A surface O atom (bonded to H and 2 Al, and to Hf of the adsorbate; donating 2 H bonds to O; level with the adsorbate-free surface's top heavy atom; one of 3 alike) beside intact adsorbed HfBr4 on α-Al2O3 (0001) (hydroxylated, bridging OH: 15.3 nm⁻²) (coverage 0.73 per nm²) was studied in HSE06 ΔSCF on r2SCAN+rVV10 geometries (remark: its lab check passed, but had no case like this), where its O 1s core-level binding energy (CLBE, from the surface's pre-adsorption vacuum level, aligned to one measured peak) equals 536.10 eV and its XPS chemical shift of O 1s from the substrate component equals 1.94 eV.